Simulation summary

[DFT-r2SCAN] monoclinic hafnium dioxide, Ba substituting for Hf complexed with a missing O atom (Ba_Hf–v_O), charge -2, on the O site with 3 Hf at 2.04 to 2.14 Å, atom: Ba with 8 O at 2.39 to 3.37 Å, part of the defect (remark: the vacancy's electrons may be shared out unevenly): Bader charge of Ba (ground state) = 1.44 e
[DFT-r2SCAN] single Ba impurity in porous organosilicate glass (SiCOH) with methyl groups numbering two-thirds of the Si atoms, charge state +1, averaged over the lowest-energy site in each cell (remark: the glass is a bond-switching model): Bader charge of Ba = 1.09 e, net spin moment = 1 μB